DFT results

formula	symmetry	theory	remark	result
PtV$_3$N	Pm-3m, No. 221	GGA-PBEsol	-	resistivity ρ at 300 K 28.3 uOhm cm
Al$_3$GaHf$_2$	R-3m, No. 166	r²SCAN	-	calculated VBM–CBM gap 0.00 eV
Sn$_2$Ni$_2$ScLa	P-3m1, No. 164	r²SCAN	-	mean atomic volume 20.9 Å^3/atom
Zn$_4$MgS$_3$Te$_2$	R3m, No. 160	r²SCAN+SOC	doubtful: it includes the strain energy of another functional's geometry	ΔE$_f$ -0.81 eV/atom